Computed values

Task: estimate the HSE06 result for WC-type ruthenium monoboride (+2% biaxial strain parallel to (101̄0)).
Answer: near-Fermi-level density of states (DOS, window half-width ≈ 0.2 eV) 0.207 states/eV per atom, Fermi-surface average of vF 8.543 10⁵ m/s, strain energy 17.73 meV per atom and ⟨σ∥⟩ (tension positive) 14.04 GPa

Q: What does r2SCAN+D3(BJ) give for Hf₂S₂SeTe (P3m1)?
A: The near-Fermi-level density of states (DOS, window half-width ≈ 0.2 eV) is 0.206 states/eV per atom.

Q: What does PBEsol give for Ta2NbAu (P4/mmm)?
A: The near-Fermi-level density of states (DOS, window half-width ≈ 0.2 eV) is 0.879 states/eV per atom, the Fermi-surface average of vF is 3.858 10⁵ m/s, the Hill shear modulus is 62.55 GPa, the VRH-averaged elastic modulus E is 170.3 GPa, the elastic stiffness c11 is 276.1 GPa and the elastic stiffness c12 is 178.3 GPa.

Task: estimate the r²SCAN result for MnFe2Ni (I4/mmm) (+2% biaxial strain in the (001) plane, other dimensions held) (remark: doubtful: it relaxed to a cell whose proportions differ from the given one's by over 8%).
Answer: near-Fermi-level density of states (DOS, window half-width ≈ 0.2 eV) 0.780 states/eV per atom, Fermi-surface average of vF 3.620 10⁵ m/s, spin polarization P close to the Fermi level -61.39 %, largest on-site spin moment 3.610 μ_B, strain energy 10.71 meV per atom and ⟨σ∥⟩ (tension positive) 6.556 GPa

Task: estimate the mBEEF result for CoGaNi₂ (P4/mmm) (in the PtNi₂Ga lattice).
Answer: near-Fermi-level density of states (DOS, window half-width ≈ 0.2 eV) 0.541 states/eV per atom, Fermi-surface average of vF 2.860 10⁵ m/s, spin polarization P close to the Fermi level -49.70 % and largest on-site spin moment 1.778 μ_B

Task: estimate the r2SCAN+rVV10 result for Fe₅Ga₂Ni (I4/mmm) (-3% equibiaxial strain in (100), other strain components zero).
Answer: near-Fermi-level density of states (DOS, window half-width ≈ 0.2 eV) 0.487 states/eV per atom, spin polarization P close to the Fermi level -65.06 %, largest on-site spin moment 2.608 μ_B, strain energy 32.17 meV per atom and ⟨σ∥⟩ (tension positive) -15.86 GPa

Task: estimate the MS2 result for CuNiTe (F4̄3m) (at 10 GPa).
Answer: near-Fermi-level density of states (DOS, window half-width ≈ 0.2 eV) 0.454 states/eV per atom and Fermi-surface average of vF 6.762 10⁵ m/s

Q: What does r²SCAN give for D022 Ni₃V (+1.5% equibiaxial strain in (001), other strain components zero)?
A: The near-Fermi-level density of states (DOS, window half-width ≈ 0.2 eV) is 0.628 states/eV per atom, the Fermi-surface average of vF is 2.833 10⁵ m/s, the strain energy is 7.813 meV per atom and the ⟨σ∥⟩ (tension positive) is 7.402 GPa.